Simulation summary

PBEsol gives In3Al2As5 (Imm2) an effective mass of electrons of 0.04 m_e.